Q: What does optB88-vdW//rev-vdW-DF2 give for the reaction Ir(EtCp)(cod)* → Ir(cod)* + (EtCp)* on Ir(111) precovered with 3.7 CO per nm² (1.61 nm² cell, cod: 1,5-cyclooctadiene) (remark: the same calculation in rev-vdW-DF2 missed its lab check on clean surfaces' barriers; the barrier may be too high, as the path starts above the reactants' lowest state; DFT didn't follow the whole path; it binds differently on the clean surface; the clean surface's value is doubtful)?
A: The energy of the transition state less that on the clean surface, both relative to the gas is 0.07 eV.

Task: estimate the r2SCAN+rVV10//rev-vdW-DF2 result for the reaction Rh(Me-amd)(CO)2* → Rh(CO)2* + Me-amd* on Rh(111) precovered with 10.2 O per nm² (1.57 nm² cell, Me-amd: N,N'-dimethylacetamidinate) (remark: the same calculation in rev-vdW-DF2 missed its lab check on clean surfaces' barriers; DFT didn't follow the whole path; the slab's lower magnetic state isn't used; it binds differently on the clean surface).
Answer: energy of the transition state less that on the clean surface, both relative to the gas 2.39 eV

Q: What does rev-vdW-DF2 give for (CH₃)₃CNH₂* → CH₃C(CH₂)(CH₃)NH₂* + H* on Cp-precovered Mo(110) (2.3 Cp/nm²) (1.75 nm² cell) (remark: this method missed its lab check on clean surfaces' barriers; the clean surface's cell may differ in width)?
A: The energy of the transition state less that on the clean surface, both relative to the gas is 0.38 eV.

Q: What does rev-vdW-DF2 give for the elementary step Si₃H₈* → SiH₃SiHSiH₃* + H* on the Cl-precovered (8.9 per nm²) Si-terminated IrSi(011) surface, axes b < a < c (1.57 nm² cell) (remark: this method missed its lab check on clean surfaces' barriers; it binds differently on the clean surface; the clean surface's value is doubtful)?
A: The energy of the transition state less that on the clean surface, both relative to the gas is 0.85 eV.

Task: estimate the optB88-vdW//rev-vdW-DF2 result for the reaction Ru(cymene)(tmm)* → Ru(tmm)* + cymene* on Ru(0001) precovered with 5.0 H per nm² (1.59 nm² cell, cymene: p-cymene, tmm: trimethylenemethane) (remark: the same calculation in rev-vdW-DF2 missed its lab check on clean surfaces' barriers; the search may have missed a lower arrangement of the layer; the saddle is mainly another motion than the bond's breaking; the clean surface's value is doubtful).
Answer: energy of the transition state less that on the clean surface, both relative to the gas 0.15 eV

Task: estimate the r2SCAN+rVV10//rev-vdW-DF2 result for AlCl₃* → AlCl₂* + Cl* on I-precovered, Al-terminated Al₃Ti(110) (6.4 I/nm²) (1.4 nm² cell) (remark: the same calculation in rev-vdW-DF2 missed its lab check on clean surfaces' barriers; the layer has a lower arrangement that the search missed; the saddle has no imaginary mode on a rigid slab; getting through the layer probably has a higher barrier; the saddle is mainly another motion than the bond's breaking; it binds differently on the clean surface).
Answer: energy of the transition state less that on the clean surface, both relative to the gas 2.50 eV

Task: estimate the r2SCAN+rVV10//rev-vdW-DF2 result for the dissociation of adsorbed SiH₂Cl₂ into adsorbed SiH₂Cl and adsorbed Cl on the Si-terminated (111) surface of CoSi₂ precovered with 3.4 ethylcyclopentadienyl (EtCp) per nm² (1.49 nm² cell) (remark: the same calculation in rev-vdW-DF2 missed its lab check on clean surfaces' barriers; the layer has a lower arrangement that the search missed; the clean surface was searched harder than the layer; only an estimate, as no saddle converged; the clean surface's cell may differ in width).
Answer: energy of the transition state less that on the clean surface, both relative to the gas 1.10 eV

Q: What does r2SCAN+rVV10//rev-vdW-DF2 give for Al(CH₃)₃* → Al(CH₃)₂* + CH₃* on the (110) face of RhAl, Al/Rh-terminated, with 7.9 CH₃ nm⁻² preadsorbed (1.01 nm² cell) (remark: the same calculation in rev-vdW-DF2 missed its lab check on clean surfaces' barriers; the barrier may be too high, as the path starts above the reactants' lowest state; it binds differently on the clean surface; the clean surface's value is doubtful)?
A: The energy of the transition state less that on the clean surface, both relative to the gas is 2.16 eV.

Q: What does rev-vdW-DF2 give for NiCl₂* → NiCl* + Cl* on Si-terminated NiSi₂(111) with 8.7 Cl nm⁻² preadsorbed (1.15 nm² cell) (remark: this method missed its lab check on clean surfaces' barriers; the saddle has no imaginary mode on a rigid slab; the surface itself rearranges)?
A: The energy of the transition state less that on the clean surface, both relative to the gas is 2.75 eV.

Q: What does RPBE//rev-vdW-DF2 give for the reaction SiH3Cl* → SiH2Cl* + H* on Si-terminated PtSi(011) (axes b < a < c) precovered with 3.8 CH2CHCH2 per nm² (1.58 nm² cell) (remark: it binds differently on the clean surface)?
A: The energy of the transition state less that on the clean surface, both relative to the gas is 0.47 eV.

Q: What does r2SCAN+rVV10//rev-vdW-DF2 give for the reaction Ni(iPr-amd)2* → Ni(iPr-amd)* + iPr-amd* on Al/Ni-terminated NiAl(110) precovered with 21.9 Ni per nm² (1.64 nm² cell, iPr-amd: N,N'-diisopropylacetamidinate) (remark: the same calculation in rev-vdW-DF2 missed its lab check on clean surfaces' barriers; the barrier may be far too high, as the path may not begin at the reactant's lowest pose; the surface itself rearranges; may include the slab's own magnetism; the program warned about an electronic state; the clean surface was searched harder than the layer; it binds differently on the clean surface)?
A: The energy of the transition state less that on the clean surface, both relative to the gas is -2.41 eV.

Q: What does optB88-vdW//rev-vdW-DF2 give for MoOCl₄* → MoCl₄* + O* on H-precovered, Si-terminated Mo₃Si(110) (14.8 H/nm²) (1.35 nm² cell) (remark: the same calculation in rev-vdW-DF2 missed its lab check on clean surfaces' barriers; the saddle has no imaginary mode on a rigid slab; the layer rearranges into a higher form than its reference, and a lower one may exist; the saddle is mainly another motion than the bond's breaking)?
A: The energy of the transition state less that on the clean surface, both relative to the gas is 0.83 eV.